Ba$_4$Bi$_2$Cd$_2$O$_{12}$ (#8), (201) slab
functional: r2SCAN
remark: may be polar
surface formation energy: 0.8 J m-2

SiB$_4$CP$_4$ (#160), (10$\bar{1}$1) slab
functional: r2SCAN
remark: may be polar
surface formation energy: 2.3 J m-2

HfPbS$_3$ (#62), (010) slab
functional: r2SCAN+rVV10
surface formation energy: 0.6 J m-2

ordered K$_2$PdTe$_{0.5}$SeS$_{0.5}$ (#25), (001) slab
functional: r2SCAN+rVV10
remark: may be polar
surface formation energy: 0.5 J m-2

Y2ZrN3 (C2/m), (10-1) surface
functional: r2SCAN
surface formation energy: 1.3 J m-2

LiScAu (Cmcm), (110) surface
functional: r2SCAN+rVV10
surface formation energy: 1.1 J m-2

WLa$_2$O$_6$ (#159), (0001) slab
functional: r2SCAN
remark: perhaps lowered by a distortion
surface formation energy: 2.0 J m-2

ordered Hg$_{0.5}$Zn$_{0.5}$As$_2$ (#76), (110) slab
functional: r2SCAN+rVV10
remark: perhaps lowered by a distortion
surface formation energy: 0.7 J m-2

AgGe$_2$Br$_5$ (#12), (100) slab
functional: r2SCAN+rVV10
surface formation energy: 0.1 J m-2

CoMnGe (#46), (110) slab
functional: r2SCAN
surface formation energy: 1.5 J m-2

ScSbSe (#129), (111) slab
functional: r2SCAN
surface formation energy: 0.6 J m-2

TiCo$_3$Ni$_3$Li$_2$O$_9$ (#157), (11$\bar{2}$2) slab
functional: r2SCAN
surface formation energy: 1.0 J m-2

Pb$_2$GeTa$_4$O$_{13}$ (#4), (110) slab
functional: r2SCAN
surface formation energy: 1.1 J m-2

ScBeZn (P-6m2), (10-11) surface
functional: r2SCAN
surface formation energy: 1.4 J m-2

Pt$_2$GeP$_2$S (#29), (010) slab
functional: r2SCAN
surface formation energy: 1.1 J m-2

Ir$_3$Ge$_7$ (#229), (211) slab
functional: r2SCAN
surface formation energy: 0.9 J m-2

AlGeO2N (Cc), (201) surface
functional: r2SCAN
remark: may be polar
surface formation energy: 2.0 J m-2

VSi$_2$ (#70), (001) slab
functional: r2SCAN
surface formation energy: 2.1 J m-2

PF3·2HF (P1), (100) surface
functional: r2SCAN+rVV10
surface formation energy: 0.1 J m-2

Si16BC14N (Pmm2), (100) surface
functional: r2SCAN
remark: may be polar
surface formation energy: 3.1 J m-2

fischesserite AuAg$_3$Se$_2$, (100) slab
functional: r2SCAN
surface formation energy: 0.4 J m-2

MgAl2GeN4 (Pmn21), (120) surface
functional: r2SCAN
surface formation energy: 2.1 J m-2

SrNa$_2$S$_2$ (#164), (01$\bar{1}$1) slab
functional: r2SCAN
surface formation energy: 0.4 J m-2

BeB$_2$CN$_4$ (#8), (010) slab
functional: r2SCAN+rVV10
surface formation energy: 2.7 J m-2

Al$_4$AgK$_3$O$_8$ (#19), (001) slab
functional: r2SCAN+rVV10
surface formation energy: 1.5 J m-2

YI$_2$ (#139), (102) slab
functional: r2SCAN+rVV10
surface formation energy: 0.3 J m-2

Sn$_2$ZnBeAs$_4$ (#82), (114) slab
functional: r2SCAN
surface formation energy: 0.8 J m-2

Al$_2$RuTc$_4$Mo$_3$ (#123), (110) slab
functional: PBEsol
surface formation energy: 2.8 J m-2

ordered K$_2$SnSbBr$_{0.5}$Cl$_{0.5}$ (#160), (10$\bar{1}$7) slab
functional: r2SCAN+rVV10
remark: may be polar
surface formation energy: 0.4 J m-2

Ta$_2$TiO$_4$N$_2$ (#2), (103) slab
functional: r2SCAN
surface formation energy: 1.4 J m-2

Gd3GaO6 (Cmc21), (110) surface
functional: r2SCAN
surface formation energy: 1.1 J m-2

Cs$_5$ScWO$_{10}$B$_2$ (#4), (102) slab
functional: r2SCAN
surface formation energy: 0.2 J m-2